First-principles data

DFT-PBEsol run on CoPtNiSi3 [R3m], (11-20) surface, 3.7 Å film (remark: doubtful: the cells may differ in a second way, such as a distortion that only some of them made, so their differences needn't come from the stated change) finished: γ_surf = 1.7 J m⁻²
hybrid DFT (HSE06) run on YNiAu [P21/c], (001) surface, 3.4 Å thick layer finished: workfunction = 3.5 eV
revTPSS run on Mg2C3 [Pnnm], Zn substituting for C (2-fold site), 1 in 24 (remark: doubtful: the moment doesn't fit the electron count, so bands are partly filled on this k-mesh) finished: net spin magnetic moment per cell = 1.845 Bohr magnetons, max. atomic spin moment ms = 0.182 Bohr magnetons
hybrid DFT (HSE06) run on In5As4Sb [Imm2], (100) surface, 8.7 Å thick layer finished: computed smallest direct gap = 1.404 eV
hybrid DFT (HSE06) run on nickel orthosilicate spinel, Be atom occupying a Ni lattice site, 25% Be doping finished: average distance from the impurity site to the 6 nearest atoms = 2.024 Å, relative change in mean atomic volume = -2.812 %
hybrid DFT (HSE06) run on V5Ru2Fe [I4/mmm], (100) surface, 10.3 Å film finished: computed VBM–CBM gap = 0.0 eV
HISS+SOC run on chalcopyrite CdSnSb2, (110) surface, 18.4 Å thick layer finished: computed smallest direct gap = 0.785 eV
hybrid DFT (HSE06) run on rutile vanadium dioxide [P42/mnm], S atom occupying an O lattice site, 1 out of 16 finished: mean density of states in a window of roughly ±0.4 eV centred on EF = 0.002 states/eV per atom, net spin magnetic moment per cell = 8 Bohr magnetons, max. atomic spin moment ms = 1.178 Bohr magnetons
HSEsol run on hexagonal titanium diboride, Pt atom occupying a Ti lattice site, 1 out of 8 finished: mean density of states in a window of roughly ±0.4 eV centred on EF = 0.126 states/eV per atom
DFT-PBEsol run on Ag5Al, (11-20) film, parent-cubic {110} orientation, thickness of about 9 Å, with replacement of the outermost silver by cadmium (remark: doubtful: a label or description may not fit the structure that was computed) finished: minimum distance d_min from a substitution site to any atom in the rest of the slab = 2.723 Å
DFT-PBEsol run on Nb2Mo3N5 [P-6m2], neutral missing Mo atom (site 2 of 2), periodic cell with 40 atoms finished: mean density of states in a window of roughly ±0.4 eV centred on EF = 0.417 states/eV per atom
DFT (r2SCAN) run on ZnSnPSb [Cc], (010) surface, 8.4 Å thick layer finished: VBM depth below vacuum = 5.0 eV